Calculated properties

Task: estimate the r2SCAN meta-GGA result for cubic CaSnO3 (P = 1.5 GPa).
Answer: computed band gap Eg 2.69 eV
In experiments on CaSnO3 (orthorhombic perovskite) at ambient pressure, the band gap is 4.4 eV.

Task: estimate the DFT (PBEsol) result for an ultrathin sheet of TiSSe (uniaxially strained in-plane by +3%, normal to a shortest lattice vector, remaining dimensions unchanged).
Answer: average DOS within approximately ±0.2 eV of the Fermi level 0.226 states/eV per atom, energy relative to the unstrained structure 5.303 meV atom⁻¹ and in-plane uniaxial stress (+ tensile, − compressive) 1.954 N/m

Q: What does DFT (PBEsol) give for ScGaAl2N4 [Cm] (+2.4% biaxial strain in the (010) plane, other dimensions held)?
A: The computed minimum direct energy gap is 2.848 eV.

Task: estimate the MACE-MPA-0 (machine-learned potential) result for Al4P2AsSb [Cm] (remark: without LO-TO splitting).
Answer: top zone-centre optical mode 402 cm⁻¹

Q: What does HSEsol give for Hf2ZrGeS8 [P-42m] (at 5 GPa)?
A: The computed minimum direct energy gap is 1.463 eV.

Task: estimate the PBE0@PBE result for an ultrathin sheet of WO2.
Answer: computed band gap Eg 2.86 eV

Q: What does r2SCAN meta-GGA give for geikielite (MgTiO3) (P = 2.5 GPa)?
A: The computed band gap Eg is 4.05 eV.
As measured, MgTiO3 (R-3) at ambient pressure has a band gap of 3.7 eV (298 K).

Task: estimate the r2SCAN meta-GGA result for baddeleyite-type HfO2 (under biaxial strain of +1.2% in the (001) plane).
Answer: effective mass of electrons 1.41 mₑ

Task: estimate the DFT (PBEsol) result for BeZn3Te4 [#156] (+5.4% [1-100]/[0001] shear strain).
Answer: energy relative to the unstrained structure 5.178 meV atom⁻¹ and shearing stress 1.156 GPa

Task: estimate the DFT (PBEsol) result for CoNiCu2 [#44] (ε = +3% along [001], all other strain components zero) (remark: doubtful).
Answer: energy relative to the unstrained structure 8.525 meV atom⁻¹

Q: What does Tersoff (force field) give for alpha-cristobalite SiO2?
A: The ΔE (vs. P6222 phase) is -14.15 meV atom⁻¹.

Q: What does DFT (PBEsol) give for VFeSb [F-43m]?
A: The bulk modulus B0 is 179 GPa.

Q: What does DFT-LDA give for CoZn2O3 [#8]?
A: The E_f is -1.38 eV per atom.

Task: estimate the DFT (PBEsol) result for an ultrathin sheet of GaSBr (-0.5% in-plane biaxial strain).
Answer: electron affinity (EA) 4.85 eV

Q: What does r2SCAN meta-GGA give for an ultrathin sheet of GeSb2Te4?
A: The electron affinity (EA) is 4.06 eV.

Task: estimate the PET-OMat-S (machine-learned potential) result for Sn2GeSi3N8 [#6] (under biaxial strain of +0.75% in the (001) plane).
Answer: mean atomic volume 12.9 Å³ per atom

Task: estimate the PBE+D3(BJ) result for 2H-SnS2 (under biaxial strain of -3.6% in the (0001) plane).
Answer: strain along the (0001) plane normal 2.886 %

Task: estimate the DFT (PBEsol) result for GdScTe2 [R-3m] (-1.6% uniaxial strain along [1-100]).
Answer: mean atomic volume 26.6 Å³ per atom

Task: estimate the HSE06 hybrid DFT result for Cd3S2Se [#156] (P = 3 GPa).
Answer: computed band gap Eg 1.55 eV

Q: What does DFT (PBEsol) give for ScInN2 [#160]?
A: The effective mass of electrons is 0.19 mₑ.

Q: What does r2SCAN meta-GGA give for TaNb2Ru3 [P4/mmm] (-3.6% biaxial strain in the (100) plane, other dimensions held)?
A: The average DOS within approximately ±0.2 eV of the Fermi level is 0.930 states/eV per atom.

Q: What does r2SCAN meta-GGA give for Na2Ti2VO7 [#11]?
A: The net spin moment is 0.08 Bohr magnetons per atom.

Task: estimate the r2SCAN meta-GGA result for SnSiO4 [#65].
Answer: mean atomic volume 9.8 Å³ per atom

Task: estimate the DFT (PBEsol) result for W2ReO9 [#123].
Answer: mean atomic volume 13.7 Å³ per atom